Calculated properties

* Mo₃RuN₄ [P-3m1, no. 164]: hybrid DFT (HSE06) mean atomic volume 10 Å3/atom
* GdCuMnGe₂ [I-4m2, no. 119]: SevenNet-l3i5 (machine-learned potential) (remark: without LO-TO splitting) highest optical phonon frequency at Γ 218 cm-1
* HgAlTlSnBr₄ [Cm, no. 8]: HSEsol mean atomic volume 31 Å3/atom
* Mo₄C₂SiGe [P-6m2, no. 187]: DFT (LDA) computed electronic band gap 0.0 eV